SevenNet-l3i5 (machine-learned potential) predicts that the (100) surface of AgBiOTe (P4/nmm) (4.1 Å film) has a surface energy γ of 0.31 J/m². PET-OMAD-S (machine-learned potential) predicts that the (010) surface of Ta2O5 (Pmmn) (19.5 Å film) has a surface energy γ of 0.76 J/m². PBEsol gives the RuIn3 (001) surface (#136) (d_slab = 3.6 Å) a work function Φ of 4.13 eV. r²SCAN gives the Sc3In2N5 (010) surface (#71) (d_slab = 6.8 Å) a calculated Eg (direct) of 1.631 eV. MACE-MPA-0 (machine-learned potential) gives the (11-20) surface of TaSiC2 (P63mc) (6.4 Å film) a surface energy γ of 1.68 J/m². PBEsol predicts that the α-titanium(III) oxide (0001) surface (d_slab = 9.3 Å) has a work function Φ of 3.20 eV. Measurements on Ti2O3 (R-3c) find a work function of 3.9 eV (single crystal, (10-12) face, UHV cleaved). r²SCAN predicts that the neutral V_{Ti} defect in TiIrO4 (#65) (24 atoms per supercell, pure elements as reference) (remark: doubtful: it includes the strain energy of another functional's geometry) has a defect formation enthalpy ΔHf of 10.86 eV. r²SCAN gives the neutral Nb_{La} defect in Ba2LaNbO6 (#12) (supercell of 40 atoms) (remark: doubtful: the moment doesn't fit the electron count, so bands are partly filled on this k-mesh) a net spin magnetisation per cell of 0.889 μ_B and a largest atomic spin magnetic moment of 0.371 μ_B. LDA predicts that the (001) surface of NiAl2 (Immm) (8.0 Å film) has a surface energy γ of 1.76 J/m². r2SCAN+rVV10 predicts that the CoPtGeSi (100) surface (#31) (d_slab = 8.7 Å) has a work function Φ of 4.89 eV. r²SCAN gives Bi substituting for Sb in a sheet of SnSb2Te4 (1 in 8) a unit-cell edge length a of 4.356 angstrom, a height difference Δz between the highest and lowest atoms of 11.11 angstrom, an average distance from the dopant site to its 6 nearest neighbors of 3.158 angstrom and a change in the in-plane area per atom of 0.517 %. PBE gives W2MoSi6 (#69) (remark: doubtful: it includes the strain energy of another functional's geometry) a ΔHf of -0.38 eV per atom. r²SCAN gives the (100) surface of NbMoAs2 (Imm2) (5.0 Å film) a work function Φ of 4.54 eV. r2SCAN+rVV10 predicts that C16 Zr2Fe (remark: doubtful: it includes the strain energy of another functional's geometry) has a ΔHf of 0.03 eV per atom. SevenNet-0 (machine-learned potential) gives the Nb_{Sc} defect in SrScB4C4 (#83) (substitution level 1/4) a substitution energy E_sub of 2.35 eV. PBE predicts that Cs4NaLi3Si2O8 (#1) has a mass per unit volume of 4.000 g/cm^3, an average nearest-neighbor distance of 2.024 angstrom, a unit-cell edge length a of 5.556 angstrom, a b-axis lattice constant of 6.057 angstrom, a unit cell dimension c of 9.679 angstrom and a mean Li–neighbor distance (4 nearest neighbors) of 2.056 angstrom. PET-OMat-S (machine-learned potential) gives the Ga3Al2As3Sb2 (11-20) surface (#160) (d_slab = 4.1 Å) a surface energy γ of 0.42 J/m². PBEsol predicts that a two-dimensional crystal of WSSe (#156) (2-layer) (remark: doubtful) has an electron affinity of 4.71 eV. PBE+D3(BJ) predicts that the Cl_{Se} defect (next to 3 Pt) in SnPt2Se6 (#12) (substitution level 1/18) has a substitution energy E_sub of 0.55 eV. PBEsol predicts that SnGe3 (#160) has a unit-cell edge length a of 4.174 angstrom, a unit cell dimension c of 20.49 angstrom, a mass per unit volume of 5.423 g/cm^3, an average nearest-neighbor distance of 2.511 angstrom and a shortest distance between non-H atoms of 2.460 angstrom. rev-vdW-DF2 predicts that a two-dimensional crystal of orthorhombic germanium selenide (3-layer) has an average nearest-neighbor distance of 2.571 angstrom, a height difference Δz between the highest and lowest atoms of 13.65 angstrom and an avg. interlayer spacing of 5.497 angstrom. AM05 gives the ScVMnCo (110) surface (#99) (d_slab = 8.3 Å) (remark: doubtful) a density of states N(E) averaged over approximately EF ± 0.2 eV of 1.105 states/eV per atom. PBEsol predicts that ScGaAlN3 (P3m1) has a unit-cell edge length a of 3.225 angstrom, a unit cell dimension c of 7.992 angstrom, a mass per unit volume of 4.237 g/cm^3, an average nearest-neighbor distance of 1.949 angstrom and a minimum nearest-neighbour distance of 1.891 angstrom. rev-vdW-DF2 gives WMoTe4 (#12) (remark: doubtful) an effective mass of electrons of 0.47 mₑ. MACE-MPA-0 (machine-learned potential) gives the neutral V_{O} defect (next to 1 Si) in hafnium silicate (#65) (24 atoms per supercell, pure elements as reference) a defect formation enthalpy ΔHf of 6.52 eV. PBEsol gives Zn4SSe3 (#160) a unit-cell edge length a of 3.934 angstrom, a unit cell dimension c of 38.57 angstrom, a mass per unit volume of 5.111 g/cm^3, an average nearest-neighbor distance of 2.391 angstrom and a minimum nearest-neighbour distance of 2.320 angstrom. PBE gives the (001) surface of PtBiTe (P213) (10.1 Å film) a calculated Eg of 0.00 eV. In experiments on bulk PtBiTe (pyrite type), the band gap is 0 eV (a metal, no gap). r²SCAN predicts that the Heusler LiAg2In (110) surface (#225) (d_slab = 9.4 Å) (remark: doubtful: it includes the strain energy of another functional's geometry) has a surface energy γ of 0.75 J/m². PBE gives MnVO4 (P21/c) a net magnetic moment μ of 0.67 Bohr magnetons per atom. r²SCAN gives the TaNbO5 (010) surface (#8) (d_slab = 3.9 Å) an ionization potential (IP) of 7.06 eV. PBEsol predicts that the rutile-type ruthenium(IV) oxide (001) surface (d_slab = 10.8 Å) has a work function Φ of 4.38 eV. Experiment gives RuO2 (P42/mnm) a work function of 4.9 eV. PBE+D3(BJ) gives W2Mo2SSe7 (#8) a unit-cell edge length a of 26.02 angstrom, a b-axis lattice constant of 3.261 angstrom, a unit cell dimension c of 5.647 angstrom and a β (conventional cell) of 102.5 degrees.